MnPd$_8$Au$_2$ in C2/m; r2SCAN meta-GGA; smallest palladium–palladium separation d$_{min}$ 2.73 Å; d$_{NN}$(Mn–Pd) 2.74 Å; d$_{NN}$(Pd–Au) 2.79 Å
ZrRhPd in Cm; r2SCAN meta-GGA; 4d-projected local density of states at the Fermi level per eV per zirconium atom 0.52; 4d-projected local density of states at the Fermi level per eV per rhodium atom 0.29; 4d-projected local density of states at the Fermi level per eV per palladium atom 0.15
ZrTi$_2$NiPd$_3$As$_4$ in Pm; r2SCAN meta-GGA; 4d-projected local density of states at the Fermi level per eV per zirconium atom 0.18; 3d-projected local density of states at the Fermi level per eV per titanium atom 0.40; 3d-projected local density of states at the Fermi level per eV per nickel atom 0.19; 4d-projected local density of states at the Fermi level per eV per palladium atom 0.073; 4s-projected local density of states at the Fermi level per eV per arsenic atom 0.004; 4p-projected local density of states at the Fermi level per eV per arsenic atom 0.072
Sc$_3$IrCu in Cmcm; r2SCAN meta-GGA; mean atoms-in-molecules (AIM) charge on Sc 1.33 e; mean atoms-in-molecules (AIM) charge on Ir -2.69 e; mean atoms-in-molecules (AIM) charge on Cu -1.30 e
Hf$_4$GeC$_2$As in P$\bar{6}$m2; r2SCAN meta-GGA; EFG V$_{zz}$ (As) -1.84 ×10²¹ V/m²; arsenic electric field gradient (EFG) asymmetry parameter 0.00; magnitude of the As quadrupole coupling constant 13.8 MHz; highest As NQR frequency 6.92 MHz
MgV$_2$Br$_6$ in C2/m; HSE06 hybrid DFT; calculated minimum direct energy gap 4.11 eV
orthorhombic Sr-La-Ni-Sn compound SrLaNi2Sn4 in Amm2; r2SCAN meta-GGA; shear modulus G 36.7 GPa; tensile modulus 94.3 GPa; Poisson's ratio 0.28; density 7.10 g/cc; inverse volume compressibility 72.0 GPa; universal anisotropy index A^U 0.30
C$_6$H$_{18}$CoHgN$_4$S$_5$Sb$_2$ in P$\bar{1}$; r2SCAN+rVV10; calculated band gap 2.1 eV
Y$_3$Zn$_9$Al$_2$ in Immm; r2SCAN meta-GGA; R at λ = 450 nm 56 %; R at λ = 550 nm 57 %; R at λ = 633 nm 58 %; R at λ = 650 nm 59 %
Li2SrPbSb2 in P-3m1; r2SCAN shifted to the HSE06 gap with spin–orbit coupling; refractive index in the long-wavelength limit 4.88; clamped-ion dielectric permittivity ε(∞) 23.8; real refractive index (589 nm) 4.48; Δn(λ → ∞) 0.605; Δn at 589 nm 0.190; threshold energy for direct absorption of 1 per micrometer 0.53 eV
KTmCdBr$_6$ in P$\bar{3}$1c; r2SCAN+rVV10; conduction-band effective mass parallel to the ab plane 0.59 m_0; electron effective mass along [001] 3.2 m_0
Ag$_2$AuSn$_2$ in P$\bar{1}$; r2SCAN meta-GGA; electronic DOS at the Fermi energy 0.31 per eV per atom